Simulation summary

Compound  System  Functional  Remark  Result
amorphous In-Ga-Zn oxide (In:Ga:Zn = 2:1:1)  In atom (bonded to 5 O; to 6 O without the defect; 2.60 Å from the defect) at an O vacancy holding one H (charge -1; as H on metal; the missing O was bonded to 3 In and 1 Zn; nearest metals Ga at 1.6 Å, In at 1.7 Å, In at 2.4 Å, Zn at 3.0 Å and In at 3.6 Å)  r²SCAN  such values missed their lab check, which had only other elements; a learned potential made the glass; metals trap two of the electrons, and in HSE06 such forms are almost never as stable as charge +1; the sign means little, as η is near 1  C_Q(¹¹⁵In) -188 MHz; electric-field-gradient (EFG) asymmetry η 0.97
Mo monomer on monolayer MoSe2  -  GGA-PBEsol  the same calculation in r2SCAN+rVV10 missed its lab check on metal adatoms; functionals disagree on its spin  atomic adsorption energy with respect to the isolated atom (negative means binding) -1.451 eV
gaseous YBr2  name: yttrium dibromide  ωB97X-D3(BJ)  -  r(Y-Br) (center to ligand) 2.560 Å; angle Br-Y-Br 132 °
rock salt GaN with Ca on 4.17% of the cation sites and Ta on 2.08% of the cation sites  stress-free, one quasi-random Ga45Ca2TaN48 cell  r²SCAN  not checked against measurements  a-axis lattice parameter 4.257 Å
interstitial F at the coincidence interface of RuAl(110) with Ta-terminated WC-type TaN(0001)  1 solute per 1.51 nm², 6:10 surface unit cell match, twist angle 24.7°, TaN strain 1.6% and -0.5%  r²SCAN  this method missed its lab check; an idealized interface, with no sites tried inside the TaN; its electronic state is unsure; the host has moments that may be an artifact; the conductor would break within itself first  Rice-Wang change in work of separation per solute atom, solute on the TaN fracture surface (negative if embrittling) -3.94 eV; ΔW_sep (solute on the TaN fracture surface) -0.42 J m⁻²
a-In–Ga–Zn–O with cation ratio In:Ga:Zn = 1:3:6  Zn atom (bonded to 4 O; 2.70 Å from the defect) at an O vacancy holding one H (charge +1; as H on metal; the missing O was bonded to 1 Ga and 3 Zn; nearest metals Ga at 1.7 Å, Zn at 2.1 Å, Zn at 2.4 Å, Zn at 2.8 Å and Zn at 3.3 Å)  HSE06 on r²SCAN geometries  such values missed their lab check; a learned potential made the glass  ⁶⁷Zn NQCC (C_Q) 19.0 MHz
β-silicon nitride  C interstitial defect (C(i)), charge +3, spin 1/2, about Cs symmetry, nucleus: C with 3 N at 1.41 to 1.43 Å and 2 Si at 2.18 Å, part of the defect and with the most spin  r²SCAN on HSE06 geometries  -  atomic spin population (Voronoi partitioning) 0.553 electrons
a-HfO2/a-In3GaZn2O8 stack  O atom (bonded to 1 Ga at 1.82 Å, 2 Zn at 2.04 to 2.09 Å and 1 In at 2.11 Å; 6.9 Å into the amorphous In3GaZn2O8 from the interface) in a stack  HSE06 ΔSCF  atoms' shifts narrowly missed their lab check; one small model of the interface  O 1s BE shift (reference: mean peak position inside the amorphous In3GaZn2O8 film) 0.27 eV
atomic N adsorbed on Ir(111) precovered with 9.7 O per nm²  1.03 nm² cell  rev-vdW-DF2  this method missed its lab check on clean surfaces; the layer rearranges into a higher form than its reference, and a lower one may exist; the search may have missed a lower arrangement of the layer  formation energy ΔE_f with respect to gaseous NH3 and H2 2.05 eV; change in adsorbate binding energy from the clean surface (positive = weakened, negative = strengthened) 1.56 eV
clean TiC(100) surface with an adsorbed Ti_6 cluster  no reaction with the surface  GGA-PBEsol  the same calculation in r2SCAN+rVV10 missed its lab check; a larger cell may hold a lower, longer shape; rests on an intact structure that is metastable against reacting with the surface  energy of the heaped or upright form less the flat-lying form 0.69 eV
O3 on the rutile SnO2 (110) surface, bare  associative (non-dissociative) adsorption at 0.78 nm⁻²  r²SCAN+rVV10  -  surface distortion energy 0.83 eV; E_def(adsorbate) 0.56 eV; interaction energy (E_int) of the distorted fragments, adsorbate and surface -2.61 eV; nonlocal dispersion component of E_ads -0.24 eV; change in zero-point energy upon adsorption 0.06 eV; highest adsorbate harmonic frequency 1092 cm⁻¹
hcp Ru(0001) roughened by 0.75 monolayer of its own atoms on random lattice sites  mean of 2 samples, 101 Å² surface cell  r²SCAN  not checked against measurements  fraction of reflected electrons with conserved in-plane wavevector 0.26; probability of electron reflection into another band 0.57
the gas-phase dissociative electron attachment e⁻ + Rh(iPr-amd)(CO) → Rh(CO)⁻ + iPr-amd  iPr-amd: N,N'-diisopropylacetamidinato  PBE0-D3(BJ)//ωB97X-D3(BJ)  not checked against measurements  thermodynamic threshold (T = 0 K) 2.05 eV
In-Zn-O in the amorphous phase (In:Zn at. ratio 1:3)  Zn atom (neighbours O at 1.98, 2.00, 2.02 and 2.04 Å; H at 1.77 Å; nearest metal Zn at 3.00 Å; 1.77 Å from the defect) at an O vacancy holding two H (charge +1; as two H on metals; the missing O was bonded to 4 Zn; nearest metals Zn at 1.7 Å, Zn at 2.0 Å, Zn at 2.5 Å, Zn at 3.2 Å and Zn at 3.5 Å)  HSE06 on r²SCAN geometries  a learned potential made the glass; the structure isn't a minimum in HSE06; this form is never the stable one in HSE06  s-channel spin population in the atom's projector augmented-wave sphere -0.015 electrons; p spin population ρ_p inside the atom's PAW sphere -0.013 electrons; d component of the site-projected spin magnetisation (PAW sphere) 0.075 electrons
amorphous InGaZnO4 of low density (5.53 g/cm³)  O atom (bonded to 3 In; to 4 In without the defect; 2.58 Å from the defect) at an O vacancy holding one H (charge -1; as H on metal; the missing O was bonded to 3 In and 1 Ga; nearest metals Zn at 1.4 Å, In at 1.8 Å, In at 2.3 Å, Ga at 3.0 Å and Ga at 3.5 Å)  r²SCAN  not checked against measurements; a learned potential made the glass; metals trap two of the electrons, and in HSE06 such forms are almost never as stable as charge +1; includes a lasting rearrangement of the glass; without the cell's charged background, about 0.2 eV higher per unit of positive charge; with the core hole its sign may differ  initial-state chemical shift of the O 1s binding energy from its mean in the defect-free film 0.12 eV; initial-state oxygen 1s core-electron binding energy minus that of the same atom without the defect 0.28 eV
AsH3 adsorbed on Ge(100)-(2×1), with one H on each dimer atom  coverage 0.78 per nm², intact  ωB97M-V//r²SCAN+rVV10  not checked against measurements  E_ad (negative values indicate attraction to the surface) -0.27 eV